When a neutral Rh vacancy (site 4 of 4) in SrLa3Rh8 in R3m (36-atom cell, from the pure elements) is calculated with r2SCAN+SOC (remark: doubtful: it includes the strain energy of another functional's geometry), the formation enthalpy is 1.86 eV.
Experimentally, HgS (phase not stated) has a formation enthalpy of -57.7 kJ/mol. When HgS in Pnma is calculated with PET-OMat-S+D3(BJ) (machine-learned potential), the ΔEf is -0.20 eV/atom.
Experiment gives ZnTe (F-43m) a hole mass of 0.68 m_e. We ran GLLB-SC on ZnTe in No. 166 and found that its hole effective mass (harmonic mean over directions) is 0.406 m_e.
When a (110)-oriented film of ZnCu2Au (approximately 9 Å in thickness, {101}-oriented in the parent tetragonal frame, silver in place of the outermost gold) is calculated with HSEsol, the calculated Eg is 0.00 eV.
We ran HSE06 hybrid DFT on substitutional Co on the Pt site (3-fold site) in Pt2S3 in No. 166 (sublattice concentration 1/12) and found that its electronic DOS in a window of about ±0.4 eV centered on the Fermi energy is 0.181 states/eV per atom.
We ran HISS on Ni8Mo in No. 139 and found that its electronic DOS in a window of about ±0.2 eV centered on the Fermi energy is 0.500 states/eV per atom.
When substitutional Ta on the Np site in Al2Np in No. 227 (sublattice concentration 1/8) is calculated with PBEsol+SOC, the electronic DOS in a window of about ±0.4 eV centered on the Fermi energy is 1.619 states/eV per atom, the total magnetic moment per cell is 24.92 μ_B, the maximum atom-resolved spin moment is 3.297 μ_B and the max. abs. orbital moment on a single atom is 2.796 μ_B.
When a neutral W-on-Zr antisite defect in WZrBaN4 in No. 11 (28 atoms/cell) is calculated with DD-RSH-CAM, the calculated HOMO-LUMO gap is 1.615 eV.
When Zr6O11 in No. 25 is calculated with DFT-LDA, the calculated largest gap near EF is 2.204 eV and the calculated HOMO-LUMO gap is 0.327 eV.
When MoNbCr2N4 (11-20) in No. 156 (7.0 Å thick film) is calculated with HSE06 hybrid DFT, the electronic DOS in a window of about ±0.2 eV centered on the Fermi energy is 0.312 states/eV per atom.
We ran HSE06 hybrid DFT on Al2ZrSr3O9 in No. 164 and found that its electronic DOS in a window of about ±0.4 eV centered on the Fermi energy is 0.397 states/eV per atom.
When CoRu5Nb4 in No. 12 is calculated with r2SCAN meta-GGA, the ΔEf is -0.23 eV/atom.
We ran DFT-LDA on Mn2TaB4 (010) in No. 71 (7.8 Å thick film) and found that its calculated Eg is 0.00 eV.
We ran CHGNet 0.3.0 (machine-learned potential) on MnAgSe2 (11-20) in No. 164 (5.6 Å thick film) and found that its surface energy γ is 0.18 J m⁻².
When Zn2RuSi in No. 194 is calculated with r2SCAN+SOC, the V/N is 14.6 Å^3/atom.
When a neutral Fe self-interstitial in Mn2FeS4 in No. 8 (28-atom supercell, referenced to the pure elements) is calculated with DFT (PBEsol), the formation enthalpy is 0.55 eV.
When substitutional Pb on the Zn site (site 1 of 2) in beta-ZnP2 (sublattice concentration 1/16) is calculated with r2SCAN meta-GGA, the ΔE_sub is 3.04 eV.
When SrS3 (100) in No. 41 (10.1 Å thick film) is calculated with MS-B86bl (remark: doubtful: this method may have relaxed the cell to another structure than the given one), the IP is 4.77 eV.
When In substituting for Mg in Ba2SrMg in P4/mmm (1 in 8) is calculated with SevenNet-l3i5 (machine-learned potential), the ΔE_sub is -0.80 eV.
We ran optB88-vdW on substitutional Cu on the Au site in AuPdCa in No. 12 (sublattice concentration 1/12) (remark: doubtful: it includes the strain energy of another functional's geometry) and found that its ΔE_sub is 0.53 eV.
We ran DFT (PBEsol) on a neutral Pt-on-Al antisite defect in Al2Pt7CaBa2 in No. 166 (48-atom supercell, referenced to the pure elements) (remark: doubtful: it relaxed to a cell whose proportions differ from the given one's by over 8%) and found that its formation enthalpy is 1.96 eV.
When a neutral S vacancy (site 1 of 10) in TiSn3NbS10 in P3m1 (45-atom cell) is calculated with DFT-LDA, the electronic DOS in a window of about ±0.4 eV centered on the Fermi energy is 0.257 states/eV per atom.
When a neutral Mg self-interstitial in ordered Mg0.25Zn0.75Se0.25Te0.75 in No. 8 (32 atoms/cell) is calculated with HSEsol, the calculated largest gap near EF is 1.021 eV and the calculated HOMO-LUMO gap is 1.021 eV.
When a (110) film of RhNiCuGa (about 8 Å thick, with Mn for the outermost Cu) is calculated with HSE06 hybrid DFT (remark: doubtful), the electronic DOS in a window of about ±0.2 eV centered on the Fermi energy is 0.346 states/eV per atom and the spin polarisation near the Fermi level is -14.95 %.
When the (010) surface of La5Sn2Ge in Pbam (6.3 Å film) is calculated with DFT (PBEsol), the surface energy γ is 0.97 J m⁻².
We ran r2SCAN-L on substitutional vanadium on the Nb site in Cr3Si-type Nb3Si (sublattice concentration 1/24) (remark: doubtful: it includes the strain energy of another functional's geometry) and found that its ΔE_sub is 0.12 eV.
When SnCdPbTe3 in No. 44 is calculated with HSE06 hybrid DFT, the calculated Eg is 0.00 eV.
We ran MACE-MPA-0 (machine-learned potential) on ordered In0.375Ga0.125Al0.5Sb0.125As0.875 in No. 6 and found that its V/N is 26.3 Å^3/atom.
When Sn3Pd2 (0001) in No. 194 (19.5 Å thick film) is calculated with r2SCAN+SOC, the electronic DOS in a window of about ±0.2 eV centered on the Fermi energy is 0.420 states/eV per atom.
When MnCdTl2F6 in No. 225 is calculated with r2SCAN meta-GGA, the maximum atom-resolved spin moment is 4.580 μ_B.
When Cu3Ni4 in No. 139 is calculated with MACE-MPA-0 (machine-learned potential), the V/N is 11.4 Å^3/atom.
When Mo substituting for Nb (site 1 of 2) in Nb3S4 in P-3m1 (1 in 12) is calculated with r2SCAN+D3(BJ), the unit-cell edge length a is 3.285 angstrom, the lattice parameter c is 12.61 angstrom, the ⟨dNN⟩ (dopant site, 6-fold coordination) is 2.502 angstrom and the ΔV_atom/V_atom is -0.499 %.